{"compound": "methylated amorphous SiO2 with 2.8 Si-CH3/nm² and 1.4 OH/nm² (model of SiOCH)", "system": "butylphosphonic acid adsorbed, at a gas pressure of 10 Pa, in a 1.45 nm² simulation cell", "method": "transition-state theory on HSE06-D3(BJ)//r2SCAN+rVV10", "remark": "not checked against measurements; one patch of a glass that a learned potential made; the slab may have a lower form", "log10(θ) at adsorption-desorption equilibrium for the intact molecule, 250 °C, reactions ignored": -3.0}
{"compound": "clean Ru(0001)", "system": "tricarbonyl(trimethylenemethane)ruthenium adsorbed on a full inhibitor layer of butylphosphonic acid (bound by BuPO3H2 → PC4H10O3* + ½ H2; 5.7 per nm²), less one molecule per cell,, at a gas pressure of 10 Pa, in a 1.57 nm² simulation cell", "method": "transition-state theory on optB88-vdW//r2SCAN+rVV10", "remark": "not checked against measurements; the reference layer relaxed to a lower form; with estimated vibrations", "log10(θ) at adsorption-desorption equilibrium for the intact molecule, 250 °C, reactions ignored": -8.6}
{"compound": "clean W(110)", "system": "(cyclopentadienyl)tris(dimethylamido)hafnium adsorbed on a full inhibitor layer of acetylacetone (enol) (bound by Hacac → C5H7O2* + ½ H2; 2.7 per nm²), at a gas pressure of 10 Pa, in a 1.48 nm² simulation cell", "method": "transition-state theory on rev-vdW-DF2//r2SCAN+rVV10", "remark": "not checked against measurements; with estimated vibrations", "log10(θ) at adsorption-desorption equilibrium for the intact molecule, 250 °C, reactions ignored": -9.5}
{"compound": "(0001) surface of β-Si3N4 with 6.0 OH and 6.0 NH groups per square nanometre", "system": "tricarbonyl(trimethylenemethane)ruthenium adsorbed, at a gas pressure of 10 Pa, in a 1.50 nm² simulation cell", "method": "transition-state theory on rev-vdW-DF2//r2SCAN+rVV10", "remark": "not checked against measurements; the slab has a lower form", "log10(θ) at adsorption-desorption equilibrium for the intact molecule, 250 °C, reactions ignored": -9.4}
{"compound": "pristine (100) surface of TiN", "system": "pyrrole adsorbed, at a gas pressure of 10 Pa, in a 1.16 nm² simulation cell", "method": "transition-state theory on optB88-vdW//r2SCAN+rVV10", "remark": "not checked against measurements", "log10(θ) at adsorption-desorption equilibrium for the intact molecule, 250 °C, reactions ignored": -5.2}